Ta2ReTe3S3 (Cm, no. 8) by PET-MAD-S 1.6 (machine-learned potential) (remark: doubtful: it includes the strain energy of another functional's geometry) -> formation energy from the elements -0.6 eV/atom
tetragonal TiRh, -2% (001) biaxial strain by GW (G0W0 from PBEsol) -> density of states within about 0.2 eV of the Fermi energy 1.008 states/eV per atom, average Fermi velocity 3.924 10⁵ m/s
Cu2ZnSnSe2Te2 (C2, no. 5) by PET-MAD-S 1.6 (machine-learned potential) -> Hill shear modulus 23.06 GPa, polycrystalline Young's modulus (Hill) 60.60 GPa, Poisson's ratio (Voigt–Reuss–Hill average) 0.314, longitudinal sound speed in the polycrystalline material 3.826 km/s, isotropic aggregate VS 1.991 km/s, Debye temperature ΘD from the average sound velocity 224.3 K
AuCoO2 (P63/mmc, no. 194), uniaxially strained by -1.5% along [0001] by HSE06 -> computed band gap 1.4 eV
MgZn5O6 (C222, no. 21), -1.6% (010) biaxial strain by PBEsol -> hole effective mass (harmonic mean over directions) 0.528 m₀, strain energy 2.096 meV atom⁻¹, mean in-plane stress σ∥ (positive = tensile) -1.670 GPa
HfZr3NbN5 (Imm2, no. 44), +4.5% shear deformation between [001] and [010] by PET-OMat-S (machine-learned potential) -> strain energy 6.194 meV atom⁻¹, τ_shear 3.878 GPa
Sc2N3 (P-3m1, no. 164), in the unit cell of U2N3 by PBEsol (remark: without LO-TO splitting) -> highest optical phonon frequency at Γ 371 1/cm
SrEuGa8 (C2/m, no. 12) by r2SCAN -> total magnetic moment per atom 0.7 μB per atom